Computed values

We ran RPBE//r²SCAN+rVV10 on the reaction Al* + 3 F* + 2 CF3COOH(g) → Al vacancy + AlF(CF3COO)2(g) + 2 HF(g) at a top Al atom (originally bonded to 3 O and 3 F) on fluorinated (0001)-oriented alpha-phase Al2O3, fluorine areal density 15.3×10¹⁴ cm⁻² (periodic surface cell, 1.37 nm² in area) (remark: r2SCAN+rVV10 missed its lab check on which materials etch) and found that its overall reaction energy per atom removed is 2.67 eV.
When the reaction Zr* + 4 F* + 2 Si(CH3)3(OCH3)(g) → Zr vacancy + ZrF2(OCH3)2(g) + 2 SiF(CH3)3(g) at a top Zr atom (originally bonded to 6 F; already out on the surface, 6.4 Å from its lattice site) on fluorinated monoclinic ZrO2(-111), with 18.0 F per nm² (in a rebuilt form of the surface, 1.33 nm² cell) is calculated with r²SCAN+rVV10 (remark: this method missed its lab check on which materials etch; the surface has many rebuilt forms, and lower ones may exist; the surface is metastable, as it has a lower form), the overall reaction energy per atom removed is 2.27 eV.
We ran RPBE//r²SCAN+rVV10 on the reaction Hf* + 4 F* + 2 CH3OH(g) → Hf vacancy + HfF2(OCH3)2(g) + 2 HF(g) at a top Hf atom (originally bonded to 6 F) on HfF4(-111) (periodic surface cell, 1.78 nm² in area) (remark: r2SCAN+rVV10 missed its lab check on which materials etch) and found that its overall reaction energy per atom removed is 2.07 eV.
We ran HSE06-D3(BJ)//r²SCAN+rVV10 on the etch reaction GaF3(s) + en(g) → GaF3(en)(g) (en = ethylenediamine) of bulk solid GaF3 (R-3c) (remark: only r2SCAN+rVV10 has a lab check's verdict) and found that its overall reaction energy per atom removed is 0.52 eV.
When the reaction Al* + 3 F* + 2 HNMe2(g) → Al vacancy + AlF(NMe2)2(g) + 2 HF(g) at a top Al atom (originally bonded to 5 F) on α-AlF3(11-20) (periodic surface cell, 1.39 nm² in area) is calculated with RPBE//r²SCAN+rVV10 (remark: r2SCAN+rVV10 missed its lab check on which materials etch), the overall reaction energy per atom removed is 4.34 eV.